DFT results

When a TiV2(10-10) slab (No. 194) (13.0 Å thick layer) is calculated with DFT (PBEsol), the work function Φ is 4.11 eV.
We ran DFT (PBEsol) on a Sc-for-Hf substitution (Sc(Hf)) in C14 HfFe2 (substitution level 1/12) and found that its energy of substitution is 0.16 eV.
When neutral Pd on the Ge site (Pd(Ge)) (next to 4 Ni, 4 Pd and 1 Rh) in RhPdNi2Ge2 (No. 99) (supercell of 24 atoms) is calculated with r2SCAN meta-GGA, the average outward displacement of the defect's nearest neighbors is 0.083 angstrom and the largest host-atom relaxation distance is 0.282 angstrom.
We ran r2SCAN+rVV10 on a Pb4SSe2Te(110) slab (No. 123) (6.2 Å thick layer) and found that its E_vac − E_CBM is 3.02 eV.